We ran MS-PBEl on As$_{2}$Bi$_{2}$CaO$_{12}$Pb (C2) (remark: doubtful: it includes the strain energy of another functional's geometry) and found that its mixing enthalpy with respect to P312 CaBiAsO$_{6}$ and P312 PbBiAsO$_{6}$ is 4.215 meV atom⁻¹.